Calculated properties

Calculations on the point defect Mn_Si in 4H-silicon carbide (space group P63mc) (4H polytype, charge 0, spin 3/2, on the hexagonal site of Si, about C3v symmetry, nucleus: C with 4 Si at 1.88 to 1.89 Å, 4.77 Å from the atom with the most spin, mean of 3 alike) with r2SCAN on HSE06 geometries (remark: may be spin-contaminated) yield a N↑ − N↓ in the atom's Voronoi cell of 0.005 electrons.